{"compound": "RbNaO", "space_group": "R-3m, rhombohedral", "method": "r2SCAN+rVV10", "density [g/cm³]": 3.41, "energy above competing phases [meV/atom]": 62, "cohesive energy [eV/atom]": 2.81}
{"compound": "MnV2O3", "space_group": "C2/m", "method": "r²SCAN", "energy of formation [eV/atom]": -2.13}
{"compound": "Pr2CuGe6", "space_group": "C2/m, monoclinic", "method": "r²SCAN", "volume [Å³/atom]": 20.7}
{"compound": "Ag2BiCl2F3", "space_group": "P-1, triclinic", "method": "HSE", "energy of formation [eV/atom]": -1.50}
{"compound": "EuMn3InAl7Te16", "space_group": "P1, triclinic", "method": "HSE", "remark": "the magnetic order is undecided", "net moment [μB/atom]": 0.43}
{"compound": "Ba5Hg3O", "space_group": "P4/nmm, tetragonal", "system": "(001) surface", "method": "r²SCAN", "remark": "on the BaO side of (001), N next to Ba, H to O", "energy of NH3's fragments side by side in r2SCAN [eV]": -0.57}
{"compound": "TaMoN2", "space_group": "P6_3/mmc, hexagonal", "method": "r²SCAN", "net moment [μB/atom]": 0.00}
{"compound": "BeGeN2", "space_group": "I-42d, tetragonal", "method": "HSE06 with spin-orbit coupling where it matters, over all directions", "mean electron mass [m_e]": 0.37}
{"compound": "hexagonal magnesium diboride", "system": "Si in dilute solid solution", "method": "r²SCAN", "heat of solution of Si on Mg's site [eV]": 1.66, "heat of solution of Si on Mg's site at saturation [eV]": 1.84, "change of volume by one atom of Si on Mg's site [Å³]": -4.5, "binding energy of Si on Mg's site with a vacancy [eV]": 0.08}
{"compound": "VSbO5", "space_group": "Pnna, orthorhombic", "method": "r²SCAN", "density [g/cm³]": 3.41, "energy above competing phases [meV/atom]": 24, "cohesive energy [eV/atom]": 5.02}
{"compound": "Ti9MoN10", "space_group": "P4/m", "method": "r²SCAN", "energy of formation [eV/atom]": -1.78}
{"compound": "InTi2OTe2", "space_group": "P4/mmm", "method": "r²SCAN", "largest atomic moment [μB]": 0.66, "magnetisation [T]": 0.00, "size of the spin polarisation at Fermi level [%]": 0.00, "lead of parallel spins over the best other order [meV per magnetic atom]": -50.1}